First-principles data

According to PBEsol, a 3-atom Mg cluster on TiN(111), with a full layer of O in the places of the next N (unreacted with the surface) (remark: the same calculation in r2SCAN+rVV10 missed its lab check; an idealized termination) has a heaped or upright form energy, taken relative to the flat-lying form of 1.57 eV.
At the PBEsol level, a 3-atom Zn cluster on hydroxylated monoclinic HfO2(-111), with 2.3 terminal OH and 2.3 bridging OH per nm² (unreacted with the surface) (remark: the same calculation in r2SCAN+rVV10 missed its lab check) shows a heaped or upright form energy, taken relative to the flat-lying form of 0.01 eV.
At the rev-vdW-DF2 level, Fe6 cluster adsorbed on monolayer MoSe$_2$ (unreacted with the surface) (remark: the same calculation in r2SCAN+rVV10 missed its lab check; rests on an intact structure that is metastable against reacting with the surface; the flat form isn't level) shows a heaped or upright form energy, taken relative to the flat-lying form of -1.84 eV.
At the PBEsol level, a 5-atom Sn cluster on monolayer 1T-PtSe2 (unreacted with the surface) (remark: the same calculation in r2SCAN+rVV10 missed its lab check) shows a heaped or upright form energy, taken relative to the flat-lying form of -0.37 eV.
According to r2SCAN+rVV10, Mn4 cluster on Ag(111) (unreacted with the surface) (remark: this method missed its lab check) has a heaped or upright form energy, taken relative to the flat-lying form of 0.73 eV.
At the RPBE level, Ag_3/RuAl(110) (clean surface) (unreacted with the surface) (remark: the same calculation in r2SCAN+rVV10 missed its lab check) shows a heaped or upright form energy, taken relative to the flat-lying form of 0.77 eV.
At the RPBE level, a 6-atom Nb cluster on Mo(110) (unreacted with the surface) (remark: the same calculation in r2SCAN+rVV10 missed its lab check) shows a heaped or upright form energy, taken relative to the flat-lying form of 1.47 eV.
According to RPBE, Re5 cluster on Cu(111) (unreacted with the surface) (remark: the same calculation in r2SCAN+rVV10 missed its lab check) has a heaped or upright form energy, taken relative to the flat-lying form of -0.75 eV.
According to PBEsol, supported Bi_3 cluster on bare β-phase Si$_3$N$_4$(0001) (unreacted with the surface) (remark: the same calculation in r2SCAN+rVV10 missed its lab check; the surface is metastable, as it has a lower form) has a heaped or upright form energy, taken relative to the flat-lying form of 2.62 eV.
According to PBEsol, a 2-atom Zn cluster on bare tetragonal W2N(001), of the β-Mo2N type (unreacted with the surface) (remark: the same calculation in r2SCAN+rVV10 missed its lab check; the surface is metastable, as it has a lower form) has a heaped or upright form energy, taken relative to the flat-lying form of 0.96 eV.
At the rev-vdW-DF2 level, a 4-atom Pd cluster on the bare, p(2×2)-reconstructed Si(100) surface with buckled dimers (unreacted with the surface) (remark: the same calculation in r2SCAN+rVV10 missed its lab check; an atom lies within the surface; rests on an intact structure that is metastable against reacting with the surface; the flat form isn't level) shows a heaped or upright form energy, taken relative to the flat-lying form of 0.65 eV.
At the rev-vdW-DF2 level, a supported Al cluster (2 atoms) on clean TiO$_2$(110) in the rutile structure (unreacted with the surface) (remark: the same calculation in r2SCAN+rVV10 missed its lab check; an atom lies within the surface; the lowest form lies wholly beneath the top layer; the two forms lie at unlike depths, so it's no preference of shape; depends on the slab's thickness) shows a heaped or upright form energy, taken relative to the flat-lying form of 3.12 eV.